DFT results

formula  symmetry  method  result
MoAs2O7  P21/c  r2SCAN+U+rVV10  exfoliation energy 19.9 meV/Å²; exfoliation energy 43 meV/atom; layer ionisation energy 8.16 eV; layer electron affinity 4.75 eV
CeYO2Br2  P4mm  r2SCAN+rVV10  exfoliation energy 19.5 meV/Å²; exfoliation energy 51 meV/atom; layer thickness between outermost nuclei 5.64 Å; layer spacing in the crystal 7.90 Å; shortest contact between layers 3.69 Å
rhombohedral BiSn2S4  R-3m  r2SCAN+rVV10  exfoliation energy 22.2 meV/Å²; exfoliation energy 43 meV/atom; exfoliation energy from a better stacking 23.1 meV/Å²; layer states at Fermi level 0.77 per eV per atom; layer work function 5.71 eV
trigonal HfTeS  P3m1  r2SCAN+rVV10  exfoliation energy 18.3 meV/Å²; exfoliation energy 76 meV/atom; layer step in vacuum level 0.03 eV
triclinic C10H8MnN6O4S2  P-1  r2SCAN+rVV10  exfoliation energy 22.6 meV/Å²; exfoliation energy 49 meV/atom; exfoliation energy without relaxing the layer 29.6 meV/Å²; layer ionisation energy 5.00 eV
orthorhombic YGaS3  Ama2  r2SCAN+rVV10  exfoliation energy 10.9 meV/Å²; exfoliation energy 27 meV/atom; exfoliation energy from a better stacking 15.0 meV/Å²; layer ionisation energy 7.18 eV; layer electron affinity 4.76 eV
orthorhombic Ca3Pt  Cmcm  r2SCAN+rVV10  exfoliation energy 58.3 meV/Å²; exfoliation energy 277 meV/atom; layer states at Fermi level 0.53 per eV per atom; layer work function 2.82 eV; layer thickness between outermost nuclei 4.38 Å
rhombohedral ZrTi3Se8  R-3m  r2SCAN+rVV10  exfoliation energy 18.3 meV/Å²; exfoliation energy 69 meV/atom; exfoliation energy from a better stacking 21.2 meV/Å²; layer work function 5.50 eV; layer thickness between outermost nuclei 3.09 Å
monoclinic Ni2MnTe3  P21/m  r2SCAN+rVV10  exfoliation energy 26.0 meV/Å²; exfoliation energy 87 meV/atom; layer states at Fermi level 0.72 per eV per atom; layer work function 4.77 eV; layer net moment 2.04 μB per formula unit
orthorhombic In4Te3Se  Pmn21  r2SCAN+rVV10  exfoliation energy 12.0 meV/Å²; exfoliation energy 45 meV/atom; exfoliation energy from a better stacking 22.5 meV/Å²
tetragonal AuBr  P42/ncm  r2SCAN+rVV10  exfoliation energy 16.3 meV/Å²; exfoliation energy 70 meV/atom; layer ionisation energy 5.54 eV; layer electron affinity 3.25 eV
triclinic MgCr2F12  P-1  r2SCAN+U+rVV10  exfoliation energy 16.5 meV/Å²; exfoliation energy 24 meV/atom; layer ionisation energy 9.39 eV; layer electron affinity 8.46 eV